Calculated properties

| Formula | Space group | Case | Functional | Remark | Result |
|---|---|---|---|---|---|
| orthorhombic ordered Sc₀.₇₅In₀.₂₅N | No. 59 | Sn_Sc center (site 2 of 3), site fraction 1/12 | SG4 | - | ΔE_sub 4.48 eV |
| tetragonal Sc₂NiGa intermetallic | No. 123 | - | PET-OMat-S (machine-learned potential) | - | min. optical phonon freq. at Γ (imag. as negative) 120.3 1/cm |
| tetragonal GeSiC | No. 109 | (110) surface, 7.1 Å slab | WC | doubtful: it includes the strain energy of another functional's geometry | surface energy 1.20 J/m2 |
| triclinic BaAg₂Bi₂ intermetallic | No. 2 | Pb_Ag center (6-fold site), site fraction 1/12 | LDA | - | average DOS within approximately ±0.4 eV of the Fermi level 0.342 states/eV per atom |
| Cs4RhO4 | I4/m | (100) surface, 17.2 Å film | HSE06 | not the ground state | surface energy 0.29 J/m2 |
| tetragonal strontium cobalt platinum oxide Sr₂CoPtO₆ | No. 87 | (100) surface, 10.5 Å slab | GGA-PBEsol | - | WF 5.13 eV |
| cubic lanthanum thallium carbide La₃TlC | No. 221 | neutral V_C center, 35 atoms/cell | HSEsol | - | average DOS within approximately ±0.4 eV of the Fermi level 0.495 states/eV per atom |
| orthorhombic Ga₂SSe₂ | No. 44 | neutral V_Ga center, 45 atoms/cell | DSH | doubtful | computed largest energy gap near the Fermi level 1.245 eV |
| rhombohedral tin zirconium bromide SnZrBr₆ | No. 148 | (112̄0) surface, 10.2 Å slab | HISS | - | computed lowest direct band-gap energy E_dir 3.219 eV |
| monoclinic PtZn₄Co₄ intermetallic | No. 8 | - | PET-OMat-S (machine-learned potential) | - | G_VRH 45.41 GPa; Young's modulus (Voigt–Reuss–Hill average) 122.7 GPa; highest Γ-point phonon frequency of the simulation cell 222.4 1/cm; mixing energy relative to PtZn₈ and PtCo₈ in the I4/mmm structure 37.93 meV/atom; Poisson's ratio from the Hill-averaged bulk and shear moduli 0.351; polycrystalline longitudinal sound velocity 4.444 km s⁻¹ |
| hexagonal Zr₃Ti₃Ge₂P | No. 189 | - | r²SCAN | - | a-axis lattice constant 6.983 angstrom; c lattice constant 3.737 angstrom; calculated density 6.246 g/cc; average nearest-neighbour interatomic distance 2.650 angstrom; average bond length from Ti to its 12 closest atoms 2.899 angstrom |
| orthorhombic ZnSiO₃ | No. 30 | - | rigid-ion Morse (force field) | without LO-TO splitting | top zone-centre optical mode 935 1/cm |
| orthorhombic In₂FeRuGa₂ intermetallic | No. 38 | - | OFR2 | - | average DOS within approximately ±0.4 eV of the Fermi level 0.652 states/eV per atom; spin polarization ratio near the Fermi energy -5.57 %; highest spin magnetic moment among all atomic sites 1.670 Bohr magnetons |
| orthorhombic tantalum gallium nitride Ta₄Ga₂N | No. 55 | (100) surface, 10.8 Å slab | HSEsol+SOC | doubtful: it includes the strain energy of another functional's geometry | surface energy 3.01 J/m2 |
| CsBH₄ | - | (001) film, ~14 Å thick, indexed on the ordered crystal's axes | GGA-PBEsol | - | electron affinity (EA) 1.06 eV |
| MnFeCoPd | P4mm | - | HSE06 | - | computed band gap 0.00 eV |
| TiMo2W3PtAl | P1 | - | r2SCAN+SOC | - | average DOS within approximately ±0.4 eV of the Fermi level 0.831 states/eV per atom; mixing energy relative to TiMo₅PtAl and TiW₅PtAl in the Pmm2 structure 4.885 meV/atom |
| Fe6Co2PdNi3 | P2/m | Al substituting for Co, 1 in 4 | r²SCAN | - | average DOS within approximately ±0.4 eV of the Fermi level 0.706 states/eV per atom; spin polarization ratio near the Fermi energy -58.33 %; net spin magnetic moment per cell 42.46 Bohr magnetons; highest spin magnetic moment among all atomic sites 2.886 Bohr magnetons |
| AgInSn3 | C2/m | (110) surface, 12.7 Å film | OFR2 | doubtful: it includes the strain energy of another functional's geometry | surface energy 0.48 J/m2 |
| tetragonal Ti₃Ru intermetallic | No. 123 | Hf_Ti center (14-fold site), site fraction 1/24 | r2SCAN+SOC | - | ΔE_sub 0.14 eV |
| Al4PAs3 | P3m1 | (11-20) surface, 6.0 Å film | HISS | - | computed band gap 2.03 eV |
| tetragonal YCo₂SiP | No. 107 | Ni_Co center, site fraction 1/10 | LDA | - | average DOS within approximately ±0.4 eV of the Fermi level 0.660 states/eV per atom; spin polarization ratio near the Fermi energy 7.43 %; net spin magnetic moment per cell 3.642 Bohr magnetons; highest spin magnetic moment among all atomic sites 0.407 Bohr magnetons |
| orthorhombic ordered Hg₀.₅Zn₀.₅Se | No. 33 | - | Stillinger-Weber (force field) | - | bulk modulus B 58 GPa |
| rhombohedral scandium gold germanide Sc₄Au₃Ge | No. 166 | (101̄0) surface, 6.8 Å slab | GGA-PBEsol | - | WF 3.52 eV |